Computed values

| compound | symmetry | case | method | remark | result |
|---|---|---|---|---|---|
| the aqueous cleavage of the Si-N bond of Si(NH2)2F-NHSiH3 (a cluster model of silicon nitride) by HF | - | 1 further explicit water, etchant at 1 mol/L, associative path | B3LYP-D4/C-PCM | this method missed its lab check; probably overstates the barrier, as another protonated group would leave first; ωB97M-V's Si-N barriers are far below those from measured etch rates | Gibbs free energy increase at 25 °C between the two points that define the ωB97M-V barrier 73.1 kJ/mol |
| β-Si₃N₄(0001) substrate with reactive-site densities of 6.0 NH₂/nm² and 6.0 NH/nm² | - | reaction N-H* + InMe3 → N-InMe2* + CH4 (first ligand exchange), 1.50 nm² surface cell | r2SCAN+rVV10 | not checked against measurements | E_ads before reaction (negative = bound) -1.08 eV; energy change on going from the separated reactants to the separated products -0.83 eV; energy of the separated products relative to the separated reactants, at the best site found -1.27 eV; reaction energy to the adsorbed product state, referenced to the separated reactants, before desorption -1.03 eV; E_des (product) 0.20 eV |
| rutile TiO₂ with 1 Ti replaced by Y and 1 O by F in a supercell of 16 formula units | - | lowest-energy configuration found, relaxed to zero stress, space group Cm | PBEsol | not checked against measurements; the rutile cell can't hold a distortion that may lower it | lowest zone-centre optical mode frequency (48-atom cell, LO–TO splitting neglected) 30 cm⁻¹; maximum zone-center optical frequency ω_max for the 48-atom cell excluding LO-TO splitting 812 cm⁻¹ |
| Si(100)-(2×1):H with one H on each dimer atom | - | etch step (*Si)Si(OH)3 + H2O2(g) → *Si(OH) + Si(OH)4(g) (H2O2 breaking the last Si-Si back bond; once the site has reacted with 2 H2O), 1.18 nm² surface cell | RPBE//r2SCAN+rVV10 | not checked against measurements | E_ads before reaction (negative = bound) -0.12 eV; energy change of reaction, separated reactants to products after desorption -5.26 eV; reaction energy to the adsorbed products, referenced to the separated reactants, excluding desorption -5.21 eV; reaction energy of the product desorption step -0.05 eV |
| H-containing amorphous SiBCN (8 at.% H, simulated as Si₂₈B₂₄N₅₄C₈H₁₀) | - | one Ar atom | rev-vdW-DF2 on r2SCAN+rVV10 geometries | not checked against measurements; the glass is a bond-switching model | median permeation barrier over 5 cells (highest point on the lowest-barrier path through the glass, relative to the free gas) 1.64 eV |
| gas-phase reaction BiH2(NH2) → BiH + NH3 | - | - | CCSD(T)//PBE0-D3(BJ) | not checked against measurements; the products need a change of spin | Δ‡H at 298 K (one step) 150.5 kJ/mol |
| WSi2 | I4/mmm | randomly placed Si vacancies, 3.2 per 100 lattice sites, or 5% of the Si sites | PBEsol | - | density of states at the Fermi level 0.37 states/(eV atom) |
| reaction ScCp2Cl* + H* → ScCpCl* + CpH* on Al/Sc-terminated Al3Sc(111) | - | - | harmonic transition-state theory on optB88-vdW//rev-vdW-DF2 | the same calculation in rev-vdW-DF2 missed its lab check on barriers; DFT didn't follow the whole path; an earlier saddle may be higher | log10 of the forward rate constant in site⁻¹ s⁻¹ at 200 °C and unit coverages 4.7; log10 of the forward rate constant in site⁻¹ s⁻¹ at 300 °C and unit coverages 6.0; log10 of the forward rate constant in site⁻¹ s⁻¹ at 400 °C and unit coverages 7.0; log10 of the reverse reaction rate per site in s⁻¹ at unit coverages and 300 °C 8.8 |